Ti7NbN8 (space group #225) | r2SCAN | formation energy per atom: -1.84 eV per atom